Computed values

rSCAN predicts that rhombohedral LaLuS₂ [R3m, No. 160] has a D(E) averaged from about 0.2 eV below to about 0.2 eV above EF of 0.272 states/eV per atom.